compound, functional, remark, result
Mo(111) surface reaction cyclo[C(CC)CCHCHCHCH](ad) → cyclo[CCCHCHCHCH](ad) + C2(ad), harmonic transition-state theory on r²SCAN+rVV10//rev-vdW-DF2, the same calculation in rev-vdW-DF2 missed its lab check on barriers, "log10 of the forward rate constant in s⁻¹ (200 °C) 5.1; log10 of the forward rate constant in s⁻¹ (300 °C) 6.5; log10 of the forward rate constant in s⁻¹ (400 °C) 7.5; log10 of the backward rate constant in s⁻¹ (300 °C, per site at unit coverages) 0.2"
surface reaction CH3OH* + O* ⟶ CH3O* + OH* on the Ru(10-11) slab, harmonic transition-state theory on rev-vdW-DF2, this method missed its lab check on barriers, "log10 of the forward rate constant in s⁻¹ (200 °C, per site at unit coverages) 10.4; log10 of the forward rate constant in s⁻¹ (300 °C, per site at unit coverages) 10.6; log10 of the forward rate constant in s⁻¹ (400 °C, per site at unit coverages) 10.8; log10 of the backward rate constant in s⁻¹ (300 °C, per site at unit coverages) 7.8"
elementary step RhF3* + * → RhF2* + F* on Rh(111), harmonic transition-state theory on rev-vdW-DF2, this method missed its lab check on barriers; the saddle is mainly another motion than the bond's breaking, "log10 of the forward rate constant in s⁻¹ (200 °C) 7.3; log10 of the forward rate constant in s⁻¹ (300 °C) 8.3; log10 of the forward rate constant in s⁻¹ (400 °C) 8.9; log10 of the backward rate constant in s⁻¹ (300 °C, per site at unit coverages) 7.6"